When rhombohedral In3 La2 Mg1 Sr2 (R3m, No. 160) is calculated with HSE06 (remark: doubtful: it includes the strain energy of another functional's geometry), the mixing energy relative to La4MgIn3 and Sr4MgIn3 in the R-3m structure is 23.96 meV atom⁻¹.
We ran vdW-DF-C09 on Sr3LaMgIn3 (R3m) (remark: doubtful: it includes the strain energy of another functional's geometry) and found that its mixing energy relative to La4MgIn3 and Sr4MgIn3 in the R-3m structure is 17.04 meV atom⁻¹.